Crystal  Symmetry  System  Method  Remark  Result
cubic NiAl  Pm-3m, No. 221  Mn substituting for Al at the (112) antiphase boundary, rigid-body shift (1/2)[11-1]  PBEsol on r2SCAN geometries  not checked against measurements  segregation energy at the site closest to the fault plane (negative = bound) -0.244 eV
cubic BAs  F-43m, No. 216  Ti replacing B at the coherent twin interface with (111) twin plane, rotational twin, defect charge q = +1  PBEsol on rescaled r2SCAN geometries (VASP)  not checked against measurements; uncertain by about 0.005 eV from the potential step across the fault  dopant segregation energy at the site closest to the fault plane, taken from the side of the polar fault with the lower dopant energy, negative values meaning segregation is favored 0.125 eV; dopant segregation energy at the most favorable site near the fault, taken from the side of the polar fault with the lower dopant energy, negative values meaning segregation is favored -0.238 eV
Zr substituting for one N atom in the first atomic plane of the N-terminated (10-11) surface of TaN in the ε phase  -  Zr displaced from the lattice site after relaxation  rev-vdW-DF2  this method missed its lab check on pure metals; reference state: metastable, as a structure with a displaced host atom lies over 1 eV lower  segregation energy ΔE_seg referenced to a like site 4.8 Å beneath the surface (negative values favour this site) -8.04 eV
Ti  P63/mmc  Cu on Ti's site at the top of the slip by 1/3[-12-10] on (10-10)  r²SCAN  not checked against measurements; this method probably overstates the magnetism  segregation energy at the site closest to the fault plane (negative = bound) 0.129 eV; E_seg at the most stable site near the fault, negative for binding -0.314 eV
cubic Al3Sc  Pm-3m, No. 221  substitutional Nb on the Al site at a superlattice intrinsic stacking fault on the (111) plane, rigid-body shift (1/3)[-1-12]  RPBE on r2SCAN geometries  not checked against measurements  segregation energy on the site near the fault that is lowest in r2SCAN but not in this method, negative if bound -0.146 eV
cubic BP  F-43m, No. 216  C replacing P at the coherent twin interface with (111) twin plane, rotational twin, defect charge q = -1  HSE06 on r2SCAN geometries (VASP)  not checked against measurements; uncertain by about 0.005 eV from the potential step across the fault  dopant segregation energy at the site closest to the fault plane, taken from the side of the polar fault with the lower dopant energy, negative values meaning segregation is favored 0.072 eV; dopant segregation energy at the most favorable site near the fault, taken from the side of the polar fault with the lower dopant energy, negative values meaning segregation is favored 0.006 eV
cubic Pt  Fm-3m, No. 225  substitutional W on the Pt site at the maximum of the generalized stacking fault energy (GSFE) curve for 1/6[11-2] slip on the (111) plane  r²SCAN  not checked against measurements; the reference site may not be converged  segregation energy at the site closest to the fault plane (negative = bound) -0.028 eV; E_seg at the most stable site near the fault, negative for binding -0.045 eV; Δγ per 1% of sites (dilute random solution estimate) -5.3 mJ/m²
Re  P63/mmc  Ir on Re's site at the I2 stacking fault on (0001)  PBEsol on r2SCAN geometries  not checked against measurements  segregation energy at the site closest to the fault plane (negative = bound) 0.278 eV; E_seg at the most stable site near the fault, negative for binding 0.001 eV
Pd_Si in IrSi(011) (Si termination, depth 1.5 Å)  -  cell edges b₀ < a₀ < c₀  RPBE on rescaled rev-vdW-DF2 geometries  the same calculation in rev-vdW-DF2 missed its lab check on pure metals; a whole plane shifted sideways, so it may depend on the slab's size; reference state: a whole plane shifted sideways, so it may depend on the slab's size  segregation energy ΔE_seg referenced to a like site 4.5 Å beneath the surface (negative values favour this site) -0.41 eV
single Ta_Co defect in the first atomic layer of CoSi2(110) (Co/Si termination)  -  -  r2SCAN+rVV10 on rescaled rev-vdW-DF2 geometries  the same calculation in rev-vdW-DF2 missed its lab check on pure metals; reference state: metastable, as the impurity lies lower away from the site  segregation energy ΔE_seg referenced to a like site 3.8 Å beneath the surface (negative values favour this site) -1.26 eV
hexagonal SiC  P6_3mc, No. 186  oxygen substituting for silicon at a double Shockley-type stacking fault on (0001), (6,2) in Zhdanov notation,, polytype 4H, Zhdanov numbers along the outward normal of the Si face, net charge 0  HSE06 on r2SCAN geometries (VASP)  not checked against measurements  ΔE_seg = E(site nearest fault plane) − E(bulk hexagonal site) 0.003 eV; E_seg (lowest-energy site near the SF vs. bulk h site, negative = bound) 0.003 eV
cubic ZnS  F-43m, No. 216  Zn-site In at the (111) ISF, in the q = +1 charge state  HSE06 on r2SCAN geometries  not checked against measurements  dopant segregation energy at the site closest to the fault plane, taken from the side of the polar fault with the lower dopant energy, negative values meaning segregation is favored -0.008 eV